First-principles data

Calculations on an As vacancy with added H near the interface of pseudomorphic In0.5Ga0.5As on InP(001) (0.8 Å into the In0.5Ga0.5As from interface 1) with HISS (remark: one site in one model; its depth differs with its charge; the same calculation in HSE06 missed its lab check) yield a +2/0 CTL relative to the In$_{0.5}$Ga$_{0.5}$As VBM of 0.34 eV.

With HISS, we obtain for an O vacancy with added H near the interface of Al2O3 on As-terminated In0.5Ga0.5As(001) (1.0 Å into the amorphous Al2O3 from interface 1, the upper As-terminated (001) face of In0.5Ga0.5As against Al2O3) (remark: one site in one model; one charge is only metastable; the glass itself may hold the carrier; the same calculation in HSE06 missed its lab check) a +1/0 CTL relative to the In$_{0.5}$Ga$_{0.5}$As VBM of 1.07 eV.